Calculations on ZnAl2GeSb4 in I-42m, tetragonal (temperature: 600, bands: hse06, carriers: electrons, doping: 19) with strained cells' stresses (r2SCAN) yield a P-wave modulus M as provided to AMSET of 97 GPa.

Calculations on sulvanite-type Cu3TaSe4 in P-43m, cubic (temperature: 900, bands: hse06, carriers: electrons, doping: 19) with strained cells' stresses (r2SCAN) yield a P-wave modulus M as provided to AMSET of 70 GPa.